tetragonal germanium dioxide
functional: MACE-MPA-0 (machine-learned potential)
energy relative to the C2/c structure: -14.14 meV/atom